With r²SCAN, we obtain for LaCr₄Se₈ [#166] (at 600 K) a phonon frequency at which cumulative κ_lat reaches 50% of the total of 40 cm^-1 and a phonon frequency at which cumulative κ_lat reaches 90% of the total of 92 cm^-1. With r²SCAN, we obtain for alpha-Hf₂O(PO₄)₂ (at 600 K) a phonon frequency at which cumulative κ_lat reaches 50% of the total of 63 cm^-1 and a phonon frequency at which cumulative κ_lat reaches 90% of the total of 174 cm^-1. Calculations on NdYb₃S₆ [#11] (at 600 K) with r2SCAN+rVV10 yield a phonon frequency at which cumulative κ_lat reaches 50% of the total of 42 cm^-1 and a phonon frequency at which cumulative κ_lat reaches 90% of the total of 96 cm^-1. With r2SCAN+U, we obtain for Ca₂MnRhO₆ [#11] (at 300 K) a phonon frequency at which cumulative κ_lat reaches 50% of the total of 86 cm^-1 and a phonon frequency at which cumulative κ_lat reaches 90% of the total of 215 cm^-1. Calculations on Na₃Co₂SbO₆ [#12] (at 300 K) with r2SCAN+U yield a phonon frequency at which cumulative κ_lat reaches 50% of the total of 84 cm^-1 and a phonon frequency at which cumulative κ_lat reaches 90% of the total of 207 cm^-1. Calculations on Sr₅Ga₆O₁₄ [#14] (at 600 K) with r²SCAN yield a phonon frequency at which cumulative κ_lat reaches 50% of the total of 46 cm^-1 and a phonon frequency at which cumulative κ_lat reaches 90% of the total of 321 cm^-1. With r²SCAN, we obtain for LiMnO₄ [#63] (at 300 K) a phonon frequency at which cumulative κ_lat reaches 50% of the total of 69 cm^-1 and a phonon frequency at which cumulative κ_lat reaches 90% of the total of 140 cm^-1. Calculations on cubic spinel Zn₂GeO₄ (at 600 K) with r²SCAN yield a phonon frequency at which cumulative κ_lat reaches 50% of the total of 72 cm^-1 and a phonon frequency at which cumulative κ_lat reaches 90% of the total of 172 cm^-1. Calculations on BiRhS [#198] (at 600 K) with r²SCAN yield a phonon frequency at which cumulative κ_lat reaches 50% of the total of 48 cm^-1 and a phonon frequency at which cumulative κ_lat reaches 90% of the total of 67 cm^-1. Calculations on Mg₂HgCdSe₄ [#121] (at 300 K) with r2SCAN+rVV10 yield a phonon frequency at which cumulative κ_lat reaches 50% of the total of 28 cm^-1 and a phonon frequency at which cumulative κ_lat reaches 90% of the total of 96 cm^-1. Calculations on GdTa3O9 [C2/m] (at 300 K) with r²SCAN yield a phonon frequency at which cumulative κ_lat reaches 50% of the total of 63 cm^-1 and a phonon frequency at which cumulative κ_lat reaches 90% of the total of 237 cm^-1. Calculations on TiOF₂ [#20] (at 600 K) with r2SCAN+rVV10 yield a phonon frequency at which cumulative κ_lat reaches 50% of the total of 77 cm^-1 and a phonon frequency at which cumulative κ_lat reaches 90% of the total of 728 cm^-1.